DFT results

Crystal & Space group & System & experiment & Functional & Remark & Result \\
\hline
NaBiF4 & P4/mmm & - & - & M11-L & - & conduction-band effective mass 0.54 m_e \\
Ta5V & Cmmm & - & - & DFT-PBEsol & - & lowest Γ-point phonon frequency excluding acoustic modes (imaginary reported as negative) 82.21 cm⁻¹; e-ph coupling constant 1.021; electronic mean free path at T = 300 K 2.681 nm \\
gold boride (AuB) & #139 & - & - & rev-vdW-DF2 & - & DOS near E$_F$ (about ±0.2 eV) 0.263 states/eV per atom; average Fermi velocity 10.06 10⁵ m/s \\
calcium gallium silicide (Ca$_2$GaSi$_3$) & #25 & - & - & DFT-PBEsol & - & ΔE$_f$ -0.44 eV per atom \\
intermetallic EuRhGa & #129 & - & - & DFT-r2SCAN & without LO-TO splitting & highest-frequency Γ mode without LO–TO splitting 227 cm⁻¹ \\
strontium silicide (Sr$_3$Si$_5$) & #189 & - & - & PET-OMAD-S (machine-learned potential) & - & arithmetic mean of the Voigt and Reuss shear moduli 33.31 GPa; VRH Young's modulus 80.36 GPa; C$_{11}$ 89.10 GPa; C$_{12}$ 14.29 GPa; C$_{13}$ 32.04 GPa; C$_{33}$ 75.81 GPa \\
magnesium rhodium germanide (Mg$_3$Rh$_3$Ge) & #166 & - & - & DFT-r2SCAN & - & ΔE$_f$ -0.57 eV per atom \\
intermetallic SrPd$_2$Sn$_2$ & #2 & - & - & DFT-HSE06 & - & average volume per atom 23.9 Å³ per atom \\
hafnon (HfSiO$_4$) & - & +0.5% strain applied along the [001] axis & unstrained HfSiO4 (amorphous): band gap 6.0 eV & DFT-HSE06 & - & calculated E$_{gap}$ 7.23 eV \\
tungsten oxide (WO$_3$) & #60 & pressurized to 9 GPa & - & DFT-PBEsol & - & lowest Γ-point phonon frequency excluding acoustic modes (imaginary reported as negative) -90.35 cm⁻¹ \\
barium strontium silicide (BaSrSi) & #62 & - & - & PET-OMAD-S (machine-learned potential) & - & incompressibility 27 GPa \\
magnesium zinc nitride (Mg$_6$Zn$_2$N) & #225 & - & - & DFT-PBEsol & - & DOS near E$_F$ (about ±0.2 eV) 0.331 states/eV per atom \\
sodium yttrium bismuth oxide (Na$_2$YBiO$_4$) & #10 & pressurized to 7.5 GPa & - & DFT-PBEsol & - & calculated E$_{gap}$ 2.27 eV \\
Sr2AuP & R3m & - & - & DFT-r2SCAN & doubtful & hole conductivity effective mass (directional harmonic mean) 1.656 m_e \\
ordered ZrS$_{0.5}$Se$_{0.5}$Te & #156 & pressurized to 0.5 GPa & - & r2SCAN+D3(BJ) & without LO-TO splitting & highest-frequency Γ mode without LO–TO splitting 292 cm⁻¹ \\
barium nickel oxide (Ba$_3$NiO$_4$) & #167 & +2.4% strain applied along the [11$\bar{2}$0] axis & - & DFT-r2SCAN & - & mean ε$_{trans}$ -0.764 % \\
PbSnSSe & P2/m & +0.8% biaxial strain in the (010) plane & - & DFT-r2SCAN & - & maximum first-shell bond length around sulfur 3.058 Å; strain component in the direction normal to (010) -0.608 % \\
ordered Cd$_{0.2}$Hg$_{0.4}$Zn$_{0.4}$S & #160 & - & - & r2SCAN+D3(BJ) & - & conduction-band effective mass 0.11 m_e \\
intermetallic PtCu & #221 & - & - & OFR2 & - & average volume per atom 13.2 Å³ per atom \\
Y$_2$Se$_2$Te & #164 & - & - & DFT (LDA) & - & ΔE$_f$ -1.70 eV per atom \\
Ba3Y & P-6m2 & - & - & DFT-r2SCAN & doubtful & ρ$_{ab}$ (phonon-limited, 300 K) 216.4 μΩ-cm; ρ$_c$ (phonon-limited, 300 K) 504.6 μΩ-cm; e-ph coupling constant 0.998; electronic mean free path at T = 300 K 1.657 nm \\
Ta2Ir & I4/mcm & - & - & DFT (LDA) & - & ΔE$_f$ -0.39 eV per atom \\
calcium hafnium oxide (Ca$_3$Hf$_2$O$_7$) & #139 & - & - & revPBE0 & - & calculated direct band gap 6.316 eV \\
lutetium zirconium nitride (Lu$_2$ZrN$_3$) & #164 & - & - & PET-OMAD-S (machine-learned potential) & - & average volume per atom 12.3 Å³ per atom \\
calcium vanadium oxide (Ca$_2$VO$_4$) & #139 & same cell size and shape as Sr$_2$VO$_4$ & - & DFT-r2SCAN & - & mean nearest-neighbour distance 2.089 Å; average nearest-neighbor distance at the 9-coordinate Ca site 2.652 Å \\
intermetallic V$_4$CrFe & #123 & +2% equibiaxial strain in (001) & - & BEEF-vdW & - & lowest Γ-point phonon frequency excluding acoustic modes (imaginary reported as negative) 112.5 cm⁻¹ \\
intermetallic V$_2$Rh & #227 & - & - & DFT-r2SCAN & - & mass density 8.613 g/cm^3; mean nearest-neighbour distance 2.546 Å; a-axis length 6.810 Å; average nearest-neighbor distance at the 6-coordinate V site 2.408 Å \\
RuP4 & C2221 & - & - & LAK & - & conduction-band effective mass 0.36 m_e \\
intermetallic La$_2$RuLi$_3$ & #166 & same cell size and shape as La$_2$RuZn$_3$ & - & DFT-r2SCAN & - & c-axis resistivity scaling figure of merit (ρ$_{0λ}$) 19.34 10⁻¹⁶ Ω m² \\
rubidium iridium sulfide (RbIrS$_2$) & #160 & - & - & PET-OMat-S (machine-learned potential) & - & ΔE$_f$ -0.66 eV per atom \\
tin germanide (SnGe$_2$) & #12 & - & - & vdW-DF-cx & - & calculated E$_{gap}$ 0.00 eV \\
ordered CdS$_{0.2}$Se$_{0.8}$ & #160 & - & - & sX-LDA & - & calculated E$_{gap}$ 1.24 eV \\